Within vdW-DF, CaPbSn2O6 [Amm2, #38] is found to have a volume of 14.9 Å³ per atom. PbCdSSe [P63mc, #186] was studied in HSE06, where its calculated smallest direct gap equals 1.952 eV. HfNbO4 [Pmmn, #59] (at 8 GPa) was studied in MACE-MPA-0 (machine-learned potential), where its volume equals 10.7 Å³ per atom. Within PBE+D3(BJ), Sn3S5Se [P3m1, #156] (+1% uniaxial strain along [11-20]) is found to have a mean transverse strain of -0.299 %. InSbSe2Te [R3m, #160] was studied in LDA, where its bulk modulus equals 45 GPa. Within HSE06@PBE, alpha-WO3 [P4/nmm, #129] is found to have a calculated band gap of 2.20 eV. Measurements on WO3 (P21/c) find a band gap of 2.76 eV. TiMo2C3 [P-6m2, #187] was studied in GGA-PBEsol, where its density of states within about 0.4 eV of the Fermi level equals 0.455 states/eV per atom. Within GGA-PBEsol, Ni4Si3Ge [Pm, #6] (-3.6% biaxial strain in the (010) plane) is found to have a density of states within about 0.2 eV of the Fermi level of 0.252 states/eV per atom and a mean in-plane stress, positive in tension of -5.935 GPa.